DFT results

| Compound | Space group | Theory | Remark | Result |
|---|---|---|---|---|
| TaNb2Se6H3 | Cm | r2SCAN+D3(BJ) | - | hole mass (harmonic mean over directions) 1.023 m_e; highest zone-centre vibration of the computed cell 1283 cm⁻¹; energy of mixing from TaSe2H and NbSe2H in the R3m structure -0.736 meV/atom |
| AuRb2Cs2I3 | Cmmm, #65 | PBEsol | doubtful | hole mass (harmonic mean over directions) 1.770 m_e |
| Zn2MgS2Se | I-4m2, #119 | r2SCAN | - | hole mass (harmonic mean over directions) 0.478 m_e |
| Na4K2Rb2Se3S | I4mm, #107 | r2SCAN | doubtful | hole mass (harmonic mean over directions) 1.398 m_e |
| In2Ga6Se7S | P3m1 | rVV10 | doubtful: the gap is so narrow that the bands may be inverted | hole mass (harmonic mean over directions) 0.091 m_e |
| In2Al3As3P2 | R3m | r2SCAN | - | hole mass (harmonic mean over directions) 0.252 m_e |
| AgScBaSe3 | Cmcm, #63 | PBEsol | - | hole mass (harmonic mean over directions) 0.364 m_e; shear modulus (Hill average) 28.46 GPa; Young's modulus (Hill average) 72.43 GPa; Poisson's ratio (Hill average) 0.273; longitudinal speed of sound in a polycrystal 3.902 km/s |
| SnCdPb2Se4 | R3m, #160 | AM05 | - | hole mass (harmonic mean over directions) 0.189 m_e |
| KMgCuSe2 | P2/c | r2SCAN+SOC | - | hole mass (harmonic mean over directions) 1.295 m_e |
| AlCdGeN3 | P21, #4 | r2SCAN | - | hole mass (harmonic mean over directions) 1.103 m_e; highest zone-centre vibration of the computed cell 818.7 cm⁻¹ |
| WHfK2O6 | Fm-3m, #225 | LAK | doubtful | hole mass (harmonic mean over directions) 1.580 m_e |
| Na6H4IBr | C2/m | PBEsol | doubtful | hole mass (harmonic mean over directions) 0.635 m_e |
| InGa2AlSb2As2 | Amm2 | r2SCAN | doubtful: the gap is so narrow that the bands may be inverted | hole mass (harmonic mean over directions) 0.204 m_e |
| NaK2H3F6 | C2/m, #12 | HLE17 | doubtful | hole mass (harmonic mean over directions) 8.839 m_e |
| PbHgSe2 | Pmc21, #26 | AM05 | - | hole mass (harmonic mean over directions) 0.544 m_e |
| TlNO3 | R3m, #160 | PBEsol | doubtful | hole mass (harmonic mean over directions) 3.251 m_e |